DFT results

1. N_O defect near the Al2O3-on-Al0.25Ga0.75N(0001) interface, 4.5 Å deep in a-Al2O3 on N-face Al0.25Ga0.75N (000-1), interface 2, 3 Al neighbours: DFT-HSE06 (remark: one site in one model; shallow levels aren't counted) stable charge with the Fermi level at the VBM of Al0.25Ga0.75N 1 e, stable charge with the Fermi level at the CBM of Al0.25Ga0.75N -1 e
2. cristobalite-like GeSe2 (space group I-42d), Cu on Ge's site, in the growth that favours it most, with chemical potentials relative to the elements of -0.5 eV for Cu and -0.9 eV for Ge: r²SCAN+rVV10 with HSE06 band edges (remark: not checked against measurements) formation energy with Fermi level in mid gap 1.40 eV
3. CH2N(CH2)CH2(ads) → CH2NCH2(ads) + CH2(ads) on η2-phase CuAl(001), Al/Cu-terminated, Miller indices referred to axes b < c < a: harmonic transition-state theory on optB88-vdW//rev-vdW-DF2 (remark: the same calculation in rev-vdW-DF2 missed its lab check on barriers; a much lower path may exist) log10 of the forward rate constant in s⁻¹ (200 °C) -2.8, log10 of the forward rate constant in s⁻¹ (300 °C) 0.0, log10 of the forward rate constant in s⁻¹ (400 °C) 2.0, log10 of the backward rate constant in s⁻¹ (300 °C, per site at unit coverages) -7.0
4. the product complex of the gas-phase abstraction Ga(C2H5)3 + NH2 → Ga(C2H4)(C2H5)2 + NH3, doublet: ωB97X-D3(BJ) C-H distance (bond that the reaction breaks) 2.44 Å, C-H Mayer bond order (bond that the reaction breaks) 0.09, N-H distance (bond that the reaction forms) 1.02 Å, N-H Mayer bond order (bond that the reaction forms) 0.94